- CdI2-type Se2Sn, ε_biax = +1.5% in the (0001) plane: PBE+D3(BJ) lowest ω_opt(Γ) (< 0 if imaginary) 125.7 1/cm
- C14GeSn (space group #111): GFN1-xTB (tight binding) lowest ω_opt(Γ) (< 0 if imaginary) 183.4 1/cm
- BaIn4P4Sr (space group #164): PET-OMat-S (machine-learned potential) lowest ω_opt(Γ) (< 0 if imaginary) 38.47 1/cm
- AlLa2O6Ru (space group #123): CHGNet 0.3.0 (machine-learned potential) lowest ω_opt(Γ) (< 0 if imaginary) -240.8 1/cm
- Ag4SSb4Se7 (space group #160): SevenNet-l3i5 (machine-learned potential) lowest ω_opt(Γ) (< 0 if imaginary) -29.23 1/cm
- CaSe2 (space group #139), +3% [001] uniaxial strain, lateral dimensions fixed: rVV10 lowest ω_opt(Γ) (< 0 if imaginary) 30.24 1/cm
- GaIn2AsSb2 (space group P3m1): PET-OMat-S (machine-learned potential) lowest ω_opt(Γ) (< 0 if imaginary) 31.93 1/cm
- MoS4Sn (space group #187), +1.5% biaxial (0001) strain at constant perpendicular cell length: PET-MAD-S 1.6+D3(BJ) (machine-learned potential) lowest ω_opt(Γ) (< 0 if imaginary) -41.75 1/cm
- MgO2Zn (space group #65), ε_biax = +1.6% in the (001) plane: rigid-ion Morse (force field) lowest ω_opt(Γ) (< 0 if imaginary) 66.53 1/cm
- S3W (space group #221), ε_biax = -1.2% in the (111) plane: r²SCAN (remark: doubtful) lowest ω_opt(Γ) (< 0 if imaginary) -55.34 1/cm
- Ge2SSe3 (space group C2): SevenNet-0 (machine-learned potential) lowest ω_opt(Γ) (< 0 if imaginary) 43.47 1/cm
- rutile F2Mn, ε_biax = +1.2% in the (001) plane: MACE-MPA-0 (machine-learned potential) (remark: not the ground state) lowest ω_opt(Γ) (< 0 if imaginary) 72.57 1/cm
- As4Mo2TaW (space group #187): SevenNet-l3i5 (machine-learned potential) lowest ω_opt(Γ) (< 0 if imaginary) -129.4 1/cm
- BaNb2O6Sr (space group #123): SevenNet-0 (machine-learned potential) lowest ω_opt(Γ) (< 0 if imaginary) 61.32 1/cm
- ZrSiC2 (space group P63mc): SevenNet-l3i5 (machine-learned potential) lowest ω_opt(Γ) (< 0 if imaginary) 51.54 1/cm
- GeSi7 (space group #215): GFN1-xTB (tight binding) lowest ω_opt(Γ) (< 0 if imaginary) 99.48 1/cm
- Pb3S4Zn (space group #166): PET-OMat-S (machine-learned potential) lowest ω_opt(Γ) (< 0 if imaginary) -49.39 1/cm
- CaF4Sr (space group #129): GGA-PBEsol lowest ω_opt(Γ) (< 0 if imaginary) 81.52 1/cm, average ε∞ 2.302, long-wavelength refractive index n∞ averaged over polarisation directions 1.517, birefringence (ne − no) 0.002
- Li2MoO4 (space group #227): PET-OMAD-S (machine-learned potential) lowest ω_opt(Γ) (< 0 if imaginary) 178.3 1/cm
- N4Nb3Ta (space group #5): MACE-MPA-0 (machine-learned potential) lowest ω_opt(Γ) (< 0 if imaginary) 134.9 1/cm
- Ba2Cl2N2Si (space group #12): SevenNet-0 (machine-learned potential) lowest ω_opt(Γ) (< 0 if imaginary) 51.16 1/cm
- FMgNZn (space group #187): PBE+D3 lowest ω_opt(Γ) (< 0 if imaginary) 136.1 1/cm
- C2HfSi (space group #186): GGA-PBEsol lowest ω_opt(Γ) (< 0 if imaginary) 45.44 1/cm
- Al4NiRhRu2 (space group #166): PET-OMat-S (machine-learned potential) lowest ω_opt(Γ) (< 0 if imaginary) 147.5 1/cm